DFT results

bare Co(0001), surface Co atom (bonded to 9 Co, and to 2 C of the adsorbate; 0.1 Å above the adsorbate-free surface's top heavy atom) beside intact adsorbed aniline, coverage 1.19 per nm² by PBEsol ΔSCF on r2SCAN+rVV10 geometries (remark: its lab check passed, but had no case like this; its calibration, in a metal, may not carry over; about the mean of a spin-split line) => Fermi-referenced Co 2p3/2 XPS binding energy calibrated to a single measured peak 778.21 eV